RhCo4 in Immm | GGA-PBEsol | density of states within about 0.2 eV of the Fermi level: 1.301 states/eV per atom | spin polarisation near the Fermi level: -40.06 % | largest spin moment on one atom: 1.684 μB
Ru2Pt in Immm, (010) surface, 3.8 Å film | r²SCAN | density of states within about 0.2 eV of the Fermi level: 1.679 states/eV per atom
(100) PdNiSi2 surface in Pmn2_1, 5.1 Å thick film | GGA-PBEsol (remark: doubtful) | density of states within about 0.2 eV of the Fermi level: 0.379 states/eV per atom
PdAuSn8 in C222 | r²SCAN | density of states within about 0.2 eV of the Fermi level: 0.340 states/eV per atom
LuLa, slab cut parallel to the (11-20) plane, approximately 11 Å thick, with Ca on the outermost La sites | r²SCAN | density of states within about 0.2 eV of the Fermi level: 1.378 states/eV per atom
MoCrSi2 in P2_1 | r2SCAN+rVV10 | density of states within about 0.2 eV of the Fermi level: 0.817 states/eV per atom
Mg2PtAg in P4/mmm | GGA-PBEsol | density of states within about 0.2 eV of the Fermi level: 0.359 states/eV per atom | mean Fermi velocity: 7.751 10⁵ m/s | shear modulus (Hill average): 25.54 GPa | Young's modulus (Hill average): 70.22 GPa | elastic constant C11: 101.6 GPa | elastic constant C12: 91.54 GPa
TaWSi4, slab cut parallel to the (010) plane, ~8 Å thick ({001} of the parent tetragonal lattice) | LDA (VWN) (remark: doubtful) | density of states within about 0.2 eV of the Fermi level: 0.397 states/eV per atom